Calculated properties

Crystal; Case; Method; Remark; Combined infrared band strength of their stretches following the step, for polarisation normal to the surface [km/mol]
H-covered Si(110); cell's unreacted Si-H bonds (9, held in place) around the step H* + H* → H2(g) (at two bonded surface atoms (Si-H and Ge-H)), 1.3 nm² cell; PBEsol Born charges; "not checked against measurements; the product may have lower forms; rough, from few k-points"; 66